Computed values

Ti substituting for In in φ-AgIn2 [I4/mcm] (1 in 16) was studied in rev-vdW-DF2 (remark: doubtful: it includes the strain energy of another functional's geometry), where its substitution energy E$_{sub}$ equals 0.84 eV.

Within SevenNet-l3i5 (machine-learned potential), Hf incorporated on the Ti sublattice ($\mathrm{Hf_{Ti}}$) in TiNbAlC [#164] (1-in-8 replacement) is found to have a substitution energy E$_{sub}$ of 0.23 eV.

Zn incorporated on the Ni sublattice ($\mathrm{Zn_{Ni}}$) in CoPt$_9$Ni$_2$ [#123] (1-in-8 replacement) was studied in DFT (r2SCAN), where its substitution energy E$_{sub}$ equals -1.15 eV.

Pb substituting for Al in ScIn2Al2N5 [Imm2] (1 in 10) was studied in PET-OMat-S (machine-learned potential), where its substitution energy E$_{sub}$ equals 4.56 eV.

Within DFT-PBEsol, Ru incorporated on the Nb sublattice ($\mathrm{Ru_{Nb}}$) in scheelite LaNbO$_4$ (1-in-8 replacement) is found to have a substitution energy E$_{sub}$ of 7.83 eV.

Within DFT-PBEsol, Zn substituting for In (next to 2 As and 2 Sb) in In3GaAs3Sb [Pm] (1 in 12) is found to have a substitution energy E$_{sub}$ of 0.20 eV.

Vanadium incorporated on the Hf sublattice in Mg$_2$HfSnO$_6$ [#146] (1-in-4 replacement) was studied in DFT-PBEsol, where its substitution energy E$_{sub}$ equals 3.93 eV.

Within DFT-PBEsol, vanadium incorporated on the Ta sublattice (3-fold site) in Ta$_3$AlC$_2$ MAX phase (1-in-24 replacement) is found to have a substitution energy E$_{sub}$ of 0.25 eV.

Within MACE-MPA-0 (machine-learned potential), Ni incorporated on the Pd sublattice ($\mathrm{Ni_{Pd}}$) in padmaite (PdBiSe) (1-in-8 replacement) is found to have a substitution energy E$_{sub}$ of 0.42 eV.

Sc substituting for Ti in Ti3Ir2In3 [P-62m] (1 in 9) was studied in SOGGA (remark: doubtful: it includes the strain energy of another functional's geometry), where its substitution energy E$_{sub}$ equals -0.28 eV.

Sb substituting for Bi in Pd9CuBi2 [P4/mmm] (1 in 4) was studied in DFT (r2SCAN), where its substitution energy E$_{sub}$ equals -0.58 eV.

Within hybrid DFT (HSE06), Bi incorporated on the Pb sublattice ($\mathrm{Bi_{Pb}}$) (site 3 of 3) in Pb$_3$Sn$_2$S$_4$Se [#5] (1-in-15 replacement) (remark: doubtful: it includes the strain energy of another functional's geometry) is found to have a substitution energy E$_{sub}$ of 0.97 eV.

Si incorporated on the Ga sublattice ($\mathrm{Si_{Ga}}$) in Hf$_6$CuGa$_2$ [#189] (1-in-6 replacement) was studied in PET-OMat-S (machine-learned potential), where its substitution energy E$_{sub}$ equals -0.77 eV.

Within MACE-MPA-0 (machine-learned potential), P incorporated on the N sublattice ($\mathrm{P_{N}}$) (site 2 of 8) in In$_3$GaAl$_4$N$_8$ [#156] (1-in-32 replacement) is found to have a substitution energy E$_{sub}$ of 1.06 eV.

Within r2SCAN+D3(BJ), N incorporated on the S sublattice ($\mathrm{N_{S}}$) (site 1 of 4) in Bi$_5$SbS$_4$Te$_5$ [#156] (1-in-12 replacement) (remark: doubtful) is found to have a substitution energy E$_{sub}$ of 3.12 eV.

Pd substituting for Ni in TaNi [P63/mmc] (1 in 18) was studied in DFT (LDA) (remark: doubtful: it includes the strain energy of another functional's geometry), where its substitution energy E$_{sub}$ equals 0.22 eV.

Within WC, Cd incorporated on the Hg sublattice ($\mathrm{Cd_{Hg}}$) in MgHgSi$_2$P$_4$ [#82] (1-in-5 replacement) (remark: doubtful: it includes the strain energy of another functional's geometry) is found to have a substitution energy E$_{sub}$ of 0.07 eV.

Within hybrid DFT (HSE06), Tl incorporated on the In sublattice ($\mathrm{Tl_{In}}$) in InSnBi [#216] (1-in-8 replacement) (remark: doubtful: it includes the strain energy of another functional's geometry) is found to have a substitution energy E$_{sub}$ of -0.12 eV.

Na incorporated on the Ca sublattice ($\mathrm{Na_{Ca}}$) in CaGa$_2$O$_4$ [#227] (1-in-4 replacement) was studied in r2SCAN+D3(BJ)-ATM, where its substitution energy E$_{sub}$ equals 4.85 eV.

Within optB88-vdW, Nb incorporated on the Hf sublattice ($\mathrm{Nb_{Hf}}$) in HfTiGe [#129] (1-in-8 replacement) (remark: doubtful: it includes the strain energy of another functional's geometry) is found to have a substitution energy E$_{sub}$ of 0.50 eV.

Within DFT (r2SCAN), Sb substituting for Ti in Cs2TiF6 [Fm-3m] (1 in 4) (remark: doubtful) is found to have a substitution energy E$_{sub}$ of 7.43 eV.

Within SevenNet-0 (machine-learned potential), Al incorporated on the Sn sublattice ($\mathrm{Al_{Sn}}$) in RhSn$_2$ [#225] (1-in-16 replacement) is found to have a substitution energy E$_{sub}$ of -0.45 eV.

Si incorporated on the As sublattice ($\mathrm{Si_{As}}$) (site 2 of 2) in alpha-As$_2$Se$_3$ (1-in-16 replacement) was studied in r2SCAN+D3(BJ), where its substitution energy E$_{sub}$ equals 0.47 eV.

Fe substituting for Ni (4-fold site) in Ni2Mo3O8 [P63mc] (1 in 4) was studied in DFT-PBEsol (remark: doubtful: a label or description may not fit the structure that was computed), where its substitution energy E$_{sub}$ equals -0.92 eV.

Zn incorporated on the Ga sublattice ($\mathrm{Zn_{Ga}}$) in Ca$_2$GaAl$_2$ [#12] (1-in-6 replacement) was studied in DFT (r2SCAN), where its substitution energy E$_{sub}$ equals 0.53 eV.

Within BEEF-vdW, Sb incorporated on the Al sublattice ($\mathrm{Sb_{Al}}$) (6-fold site) in δ-Al$_3$Ni$_2$ (1-in-18 replacement) (remark: doubtful) is found to have a substitution energy E$_{sub}$ of 1.37 eV.

Within hybrid DFT (HSE06), Ba incorporated on the Rb sublattice ($\mathrm{Ba_{Rb}}$) in Rb$_2$Ag$_2$ZrSe$_2$Te$_2$ [#5] (1-in-8 replacement) is found to have a substitution energy E$_{sub}$ of -0.09 eV.

Within r2SCAN+rVV10, Sr incorporated on the La sublattice ($\mathrm{Sr_{La}}$) in La$_2$FeZnO$_6$ [#148] (1-in-8 replacement) (remark: doubtful: it includes the strain energy of another functional's geometry) is found to have a substitution energy E$_{sub}$ of 2.14 eV.

Within PET-OMat-S (machine-learned potential), Zn incorporated on the Ag sublattice ($\mathrm{Zn_{Ag}}$) in Ag$_3$NbS$_4$ [#215] (1-in-12 replacement) is found to have a substitution energy E$_{sub}$ of -0.44 eV.

Pb incorporated on the Sb sublattice ($\mathrm{Pb_{Sb}}$) in SrZn$_3$Sb$_3$ [#148] (1-in-12 replacement) was studied in hybrid DFT (HSE06) (remark: doubtful: it includes the strain energy of another functional's geometry), where its substitution energy E$_{sub}$ equals 0.96 eV.

Pd incorporated on the Co sublattice ($\mathrm{Pd_{Co}}$) in Ti$_2$Co$_6$B [#225] (1-in-24 replacement) was studied in DFT (r2SCAN) (remark: doubtful), where its substitution energy E$_{sub}$ equals 0.12 eV.

I incorporated on the Te sublattice ($\mathrm{I_{Te}}$) (site 1 of 3) in Mo$_4$Se$_5$Te$_3$ [#1] (1-in-6 replacement) was studied in r2SCAN+D3(BJ), where its substitution energy E$_{sub}$ equals 0.88 eV.